Crystal & Space group & System & Functional & Remark & Result \\
\hline
TiO$_{2}$(B) & - & substitutional zirconium on the titanium site (6-fold site), on 1 of 12 sublattice sites & MACE-MPA-0 (machine-learned potential) & - & substitution energy E$_{sub}$ -0.70 eV \\
BaIrRhCu & R3m, rhombohedral & neutral vacancy on the copper sublattice, 32-atom supercell, elemental reference states & DFT (r2SCAN) & doubtful & ΔE$_{f}$ 1.00 eV \\
Mn$_{3}$CoSi$_{4}$ & R3, rhombohedral & substitutional nickel on the cobalt site, on 1 of 4 sublattice sites & DFT-PBEsol & - & DOS within ~0.4 eV of E$_{F}$ 0.796 states/eV per atom; electron spin polarization in an energy window around E$_{F}$ -2.72 %; total spin moment per cell 5.837 μ_B; maximum local spin moment 0.552 μ_B \\
CuSiO$_{3}$ & Pmma, orthorhombic & substitutional gold on the copper site, on 1 of 6 sublattice sites & DFT (r2SCAN) & not the ground state & total spin moment per cell 4 μ_B; maximum local spin moment 0.724 μ_B \\
Hf$_{2}$ZrSSe$_{3}$Te$_{2}$ & Cm, monoclinic & - & PET-OMat-S (machine-learned potential) & doubtful: it includes the strain energy of another functional's geometry & mixing enthalpy with respect to Cm Hf$_{3}$SSe$_{3}$Te$_{2}$ and Cm Zr$_{3}$SSe$_{3}$Te$_{2}$ -0.234 meV atom⁻¹ \\
SiGe & Fmmm, orthorhombic & - & hybrid DFT (HSE06) & - & a-axis lattice constant 3.921 angstrom; b-axis length 9.503 angstrom; unit-cell parameter c 9.729 angstrom; density 3.691 g/cc; ⟨d$_{NN}$⟩ 2.393 angstrom; shortest distance between non-H atoms 2.358 angstrom \\
Hf$_{2}$Sn & I4/mcm, tetragonal & - & OFR2 & - & DOS within ~0.4 eV of E$_{F}$ 0.439 states/eV per atom \\
Hf3S2Se3Te & Cm & sheet, 2 layers & r²SCAN+SOC & - & theoretical minimum direct band gap 0.503 eV \\
ScGaAl & Pnma, orthorhombic & (010) slab, d$_{slab}$ = 8.1 Å & hybrid DFT (HSE06) & - & theoretical E$_{gap}$ 0.00 eV \\
KIBr$_{6}$ & C2/m, monoclinic & - & DD-r²SCANH & doubtful: the step to a band edge, which was taken from another method's bands, may not hold here & theoretical width of the largest electronic gap close to E$_{F}$ 2.915 eV; theoretical energy of the lowest unoccupied state relative to the highest occupied state 2.915 eV \\
Pd$_{8}$CuGe$_{2}$ & Immm, orthorhombic & (001) slab, d$_{slab}$ = 11.5 Å & DFT-PBEsol & - & surface energy per unit area 1.65 J m-2 \\
Sc3BC3 & P4/mmm & neutral B vacancy, 28-atom cell, from the pure elements & PET-OMat-S (machine-learned potential) & - & ΔE$_{f}$ 1.87 eV \\